DFT results

α-quartz silicon dioxide, (Oᵢ–P_Si) defect complex by HSE06 -> complex binding energy for Fermi level at the valence band maximum (energy released on pairing) -0.98 eV, complex binding energy for Fermi level in the middle of the gap (energy released on pairing) 1.96 eV, complex binding energy for neutral defects (energy released on pairing) 3.78 eV